DFT results

1. Y2Cu2In (space group No. 127): r²SCAN formation energy per atom -0.43 eV per atom
2. LiSn4Se5 (space group No. 87): r2SCAN+rVV10 bulk modulus K 53 GPa